HSE06 hybrid DFT predicts that a gold atom occupying a hafnium lattice site in monoclinic HfO2 (charge +2, spin 1/2, about C1 symmetry, nucleus: Hf with 7 O at 2.01 to 2.29 Å, 2.19 Å from the atom with the most spin, mean of 2 alike) (remark: the isotropic part lacks core polarization) has a ¹⁷⁷Hf Fermi contact hyperfine interaction of -14.9 MHz and an axial part (A∥ − A_iso)/2 of the ¹⁷⁷Hf hyperfine tensor of 0.77 MHz.